Q: What does r²SCAN+rVV10 give for BiK₂RbSe₃ (P2₁3)?
A: The rubidium electric field gradient (Vzz) is -2.06 ×10²¹ V/m², the Rb quadrupolar asymmetry parameter ηQ is 0.00, the Rb quadrupolar coupling constant CQ (absolute value) is 6.64 MHz, the highest zero-field quadrupole resonance frequency of the Rb nuclei is 3.32 MHz, the bismuth electric field gradient (Vzz) is -30.9 ×10²¹ V/m² and the Bi quadrupolar asymmetry parameter ηQ is 0.00.

Q: What does r²SCAN+rVV10 give for GeRbS₃Tl (C2/m)?
A: The rubidium electric field gradient (Vzz) is 3.08 ×10²¹ V/m², the Rb quadrupolar asymmetry parameter ηQ is 0.19, the Rb quadrupolar coupling constant CQ (absolute value) is 9.96 MHz, the highest zero-field quadrupole resonance frequency of the Rb nuclei is 5.01 MHz, the thallium electric field gradient (Vzz) is -11.7 ×10²¹ V/m² and the Tl quadrupolar asymmetry parameter ηQ is 0.24.

Q: What does r²SCAN+rVV10 give for Cl₁₀Cs₃ORu₂ (I4/mmm)?
A: The ruthenium electric field gradient (Vzz) is 3.09 ×10²¹ V/m², the Ru quadrupolar asymmetry parameter ηQ is 0.00, the Ru quadrupolar coupling constant CQ (absolute value) is 34.4 MHz, the highest zero-field quadrupole resonance frequency of the Ru nuclei is 10.3 MHz, the oxygen electric field gradient (Vzz) is 3.85 ×10²¹ V/m² and the O quadrupolar asymmetry parameter ηQ is 0.00.

Task: estimate the r²SCAN+rVV10 result for Ba2AgAuP2 (P-6m2).
Answer: barium electric field gradient (Vzz) -4.37 ×10²¹ V/m², Ba quadrupolar asymmetry parameter ηQ 0.00, Ba quadrupolar coupling constant CQ (absolute value) 24.9 MHz, highest zero-field quadrupole resonance frequency of the Ba nuclei 12.5 MHz, silver electric field gradient (Vzz) 25.6 ×10²¹ V/m² and Ag quadrupolar asymmetry parameter ηQ 0.00

Task: estimate the r²SCAN+rVV10 result for trithallium lead pentabromide (P2₁2₁2₁).
Answer: lead electric field gradient (Vzz) -9.31 ×10²¹ V/m² and Pb quadrupolar asymmetry parameter ηQ 0.35

Q: What does r2SCAN meta-GGA give for In₂Sr₈Tl (C2/m)?
A: The thallium electric field gradient (Vzz) is 11.3 ×10²¹ V/m², the Tl quadrupolar asymmetry parameter ηQ is 0.17, the indium electric field gradient (Vzz) is -7.39 ×10²¹ V/m², the In quadrupolar asymmetry parameter ηQ is 0.67, the In quadrupolar coupling constant CQ (absolute value) is 138 MHz and the highest zero-field quadrupole resonance frequency of the In nuclei is 22.1 MHz.

Task: estimate the r2SCAN meta-GGA result for TiPtIn (P-62m).
Answer: titanium electric field gradient (Vzz) -2.79 ×10²¹ V/m², Ti quadrupolar asymmetry parameter ηQ 0.99, Ti quadrupolar coupling constant CQ (absolute value) 16.7 MHz, highest zero-field quadrupole resonance frequency of the Ti nuclei 3.19 MHz, indium electric field gradient (Vzz) 10.3 ×10²¹ V/m² and In quadrupolar asymmetry parameter ηQ 0.04

Q: What does r²SCAN+rVV10 give for Ag₂Cs₂S₄Sn (P4₂/mcm)?
A: The cesium electric field gradient (Vzz) is 0.70 ×10²¹ V/m², the Cs quadrupolar asymmetry parameter ηQ is 0.90, the Cs quadrupolar coupling constant CQ (absolute value) is 0.058 MHz, the highest zero-field quadrupole resonance frequency of the Cs nuclei is 0.011 MHz, the silver electric field gradient (Vzz) is 2.47 ×10²¹ V/m² and the Ag quadrupolar asymmetry parameter ηQ is 0.32.

Task: estimate the r²SCAN+rVV10 result for C₆H₁₅BrN₃NaO₃ (P31c).
Answer: bromine electric field gradient (Vzz) -4.74 ×10²¹ V/m², Br quadrupolar asymmetry parameter ηQ 0.00, Br quadrupolar coupling constant CQ (absolute value) 35.4 MHz and highest zero-field quadrupole resonance frequency of the Br nuclei 17.7 MHz

Task: estimate the r2SCAN meta-GGA result for Cu2AuGeSe4 (I-42m).
Answer: copper electric field gradient (Vzz) -0.88 ×10²¹ V/m², Cu quadrupolar asymmetry parameter ηQ 0.00, Cu quadrupolar coupling constant CQ (absolute value) 4.66 MHz, highest zero-field quadrupole resonance frequency of the Cu nuclei 2.33 MHz, germanium electric field gradient (Vzz) -0.81 ×10²¹ V/m² and Ge quadrupolar asymmetry parameter ηQ 0.00

Q: What does r²SCAN+rVV10 give for C2H4CuN8O2 (P-1)?
A: The copper electric field gradient (Vzz) is -16.8 ×10²¹ V/m², the Cu quadrupolar asymmetry parameter ηQ is 0.54, the Cu quadrupolar coupling constant CQ (absolute value) is 89.4 MHz and the highest zero-field quadrupole resonance frequency of the Cu nuclei is 46.8 MHz.

Task: estimate the r²SCAN+rVV10 result for CsI₄RbZn (P2₁/m).
Answer: cesium electric field gradient (Vzz) 2.28 ×10²¹ V/m², Cs quadrupolar asymmetry parameter ηQ 0.32, Cs quadrupolar coupling constant CQ (absolute value) 0.189 MHz, highest zero-field quadrupole resonance frequency of the Cs nuclei 0.040 MHz, rubidium electric field gradient (Vzz) -2.07 ×10²¹ V/m² and Rb quadrupolar asymmetry parameter ηQ 0.92